* ZrNAt (space group Pmmn, no. 59): PET-MAD-S 1.6+D3(BJ) (machine-learned potential) (remark: without LO-TO splitting) maximum zone-center phonon frequency (no LO-TO splitting) 643 cm⁻¹
* GeZrO$_3$ (space group R3m, no. 160): vdW-DF-cx (remark: without LO-TO splitting) maximum zone-center phonon frequency (no LO-TO splitting) 635 cm⁻¹
* ZrTiPt$_2$Si$_2$ (space group R3m, no. 160): DFT-PBEsol (remark: without LO-TO splitting) maximum zone-center phonon frequency (no LO-TO splitting) 333 cm⁻¹
* C$_{14}$H$_8$S$_6$ (space group P2$_1$/c, no. 14): PET-OMat-S+D3(BJ) (machine-learned potential) (remark: without LO-TO splitting) maximum zone-center phonon frequency (no LO-TO splitting) 3177 cm⁻¹
* VFe$_2$Ni$_5$ (space group I4/mmm, no. 139): PET-OMat-S (machine-learned potential) (remark: without LO-TO splitting) maximum zone-center phonon frequency (no LO-TO splitting) 294 cm⁻¹
* Lu3SbO3 (space group C2/m): DFT-PBEsol (remark: without LO-TO splitting) maximum zone-center phonon frequency (no LO-TO splitting) 559 cm⁻¹
* Mo$_2$RhAg$_5$ (space group Amm2, no. 38): PET-OMat-S (machine-learned potential) (remark: without LO-TO splitting) maximum zone-center phonon frequency (no LO-TO splitting) 195 cm⁻¹
* TiNi6Al (space group Pmm2): PET-OMat-S (machine-learned potential) (remark: without LO-TO splitting) maximum zone-center phonon frequency (no LO-TO splitting) 327 cm⁻¹
* Pt$_3$Zn$_2$Sn (space group P-3m1, no. 164): PET-OMat-S (machine-learned potential) (remark: without LO-TO splitting) maximum zone-center phonon frequency (no LO-TO splitting) 174 cm⁻¹
* FePtAl2 (space group P4/mmm): DFT-PBEsol (remark: without LO-TO splitting) maximum zone-center phonon frequency (no LO-TO splitting) 451 cm⁻¹
* Sb$_2$AlNAs$_2$ (space group P-3m1, no. 164): DFT-PBEsol (remark: without LO-TO splitting) maximum zone-center phonon frequency (no LO-TO splitting) 285 cm⁻¹
* Li3LuBi2 (space group P-3m1): SevenNet-0 (machine-learned potential) (remark: without LO-TO splitting) maximum zone-center phonon frequency (no LO-TO splitting) 303 cm⁻¹
* Hf4Ru5In (space group P4/mmm): MACE-MPA-0 (machine-learned potential) (remark: without LO-TO splitting) maximum zone-center phonon frequency (no LO-TO splitting) 218 cm⁻¹
* Mn$_2$Zr$_2$CSi$_2$ (space group I4/mmm, no. 139): DFT-r2SCAN (remark: doubtful; without LO-TO splitting) maximum zone-center phonon frequency (no LO-TO splitting) 699 cm⁻¹
* PtPd$_2$In (space group P4/mmm, no. 123): DFT-PBEsol (remark: without LO-TO splitting) maximum zone-center phonon frequency (no LO-TO splitting) 200 cm⁻¹
* Y$_6$As$_5$S (space group C2/m, no. 12): SevenNet-0 (machine-learned potential) (remark: without LO-TO splitting) maximum zone-center phonon frequency (no LO-TO splitting) 193 cm⁻¹